DFT results

Calculations on cleavage through a sheet of Nb on Ru sites in the (0001) plane of Ru (P63/mmc) (3.95 Nb per nm² or 1 per 4 primitive cells of the plane, neutral cell, cut between atomic planes 2.13 Å apart, with Nb in the crystal before cleaving) with r²SCAN yield a Bader charge on Nb of 1.31 e, a nearest Nb–Ru separation of 2.704 Å and an expansion perpendicular to the sheet of 0.05 Å.

With optB88-vdW//rev-vdW-DF2, we obtain for AlF2I adsorbed on Al-terminated D023-ZrAl3(110) (remark: the same calculation in rev-vdW-DF2 missed its lab check) a surface binding energy of the adsorbate, E_b (negative if bound) of -2.44 eV and a formation energy relative to Al(s), HF(g), HI(g) and H2(g) of -6.12 eV.

With r²SCAN, we obtain for Ga on As's site next to interstitial H in zinc-blende GaAs (F-43m) (net spin 0 μB at charge +1 and 1 μB at charge 0) (remark: the spin is unsure) a configuration-coordinate difference ΔQ between the q = +1 and q = 0 equilibrium geometries of 1.49 amu^½ Å and a largest single-atom relaxation between charge states +1 and 0 of 0.09 Å.

Calculations on rutile GeO2 (P42/mnm) with a 2.08% H fraction on the O sublattice (1.5×10²¹ cm⁻³) (periodically doped with neutral impurities, r2SCAN cell parameters from before doping, excluding SOC) with LAK on r²SCAN geometries (remark: the same calculation in HSE06 missed its lab check) yield a computed bandgap shift upon doping, measured between the host-like band edges of 0.272 eV.